DFT results

Task: estimate the r2SCAN+rVV10 result for ZnCd4Te5 (R3m, no. 160).
Answer: average volume per atom 33 Å³ per atom